DFT results

Q: What does rev-vdW-DF2//r2SCAN+rVV10 give for the reaction [C4H10N]* + Mo(CO)6 → [C4H10N]Mo(CO)5* + CO at a full inhibitor layer of butylamine (bound by BuNH2 → C4H10N* + ½ H2; 5.6 per nm²), less one molecule per cell, on bare TiN(100) (1.78 nm² cell) (remark: not checked against measurements)?
A: The reaction energy before product desorption, relative to the separated reactants is 0.75 eV and the overall energy change of reaction from isolated reactants to isolated products is 0.86 eV.

Task: estimate the transition-state theory on rev-vdW-DF2//r2SCAN+rVV10 result for H2 adsorbed on a full inhibitor layer of ethanol (bound by EtOH + OH* → C2H5O* + H2O; 3.4 per nm²) on native oxide of tungsten, modeled as amorphous WO3 with 4.1 OH per nm² (1.46 nm² periodic slab model) (remark: r2SCAN+rVV10 missed its lab check on layers' densities and losses; one patch of a glass that a learned potential made).
Answer: Arrhenius activation energy of molecular desorption at 250 °C 0.01 eV, log10(k_des/s⁻¹) for molecular desorption at 150 °C 12.6, log10(k_des/s⁻¹) for molecular desorption at 250 °C 12.6, log10(k_des/s⁻¹) for molecular desorption at 350 °C 12.6 and log10(k_des/s⁻¹) for molecular desorption at 450 °C 12.6

Q: What does transition-state theory on r2SCAN+rVV10 give for the reaction [C6H6N]* + Ru(EtCp)2 → EtCp* + [C6H6N]Ru(EtCp) (Ru(EtCp)2 = bis(ethylcyclopentadienyl)ruthenium) at a full inhibitor layer of aniline (bound by aniline → C6H6N* + ½ H2; 3.9 per nm²) on bare Cu(100) surface (1.01 nm² periodic slab, gas held at 10 Pa) (remark: not checked against measurements; a higher saddle may lie on the way; a surface atom is drawn up, over an unknown barrier; an inhibitor lifts off the surface, over an unknown barrier; crowded by its periodic images; from a constrained structure, not a true saddle; the true top may be higher; with estimated vibrations)?
A: The log10(r_net / s⁻¹) per site at 150 °C, competing reactions neglected is -42.8, the log10(r_net / s⁻¹) per site at 250 °C, competing reactions neglected is -34.7 and the log10(r_net / s⁻¹) per site at 350 °C, competing reactions neglected is -29.3.

Task: estimate the HSE06-D3(BJ)//r2SCAN+rVV10 result for the reaction Ru(EtCp)* + H2 → RuH* + EtCpH on amorphous Al2O3 with 7.2 OH per nm², carrying the product of O-H* + Ru(EtCp)(dmpd) → O-Ru(EtCp)* + Hdmpd (1.11 nm² cell) (remark: not checked against measurements; from a constrained structure, not a true saddle; one patch of a glass that a learned potential made; the reference surface relaxed to a lower form; the slab has a lower form).
Answer: ΔETS (vs. separated reactants) 0.65 eV